GGA-PBEsol gives sphalerite (zinc(II) sulfide) (+0.75% strain applied along the [111] axis) (remark: doubtful) a σ (uniaxial, tension positive) of 0.744 GPa.
GGA-PBEsol gives Sn2GeSi [P-4m2] (+3% strain applied along the [001] axis) (remark: doubtful) a σ (uniaxial, tension positive) of 2.020 GPa.
GGA-PBEsol gives wurtzite GaN [P63mc] (-3% uniaxial strain along [0001], other dimensions held) (remark: doubtful) a σ (uniaxial, tension positive) of -12.24 GPa.
LDA predicts that PtCu3 [Pm-3m] (-1.2% uniaxial strain along [001]) (remark: doubtful) has a σ (uniaxial, tension positive) of -1.156 GPa.
PBE+D3 predicts that cuprite (dicopper oxide) (+1.5% strain applied along the [001] axis) (remark: doubtful) has a σ (uniaxial, tension positive) of 0.496 GPa.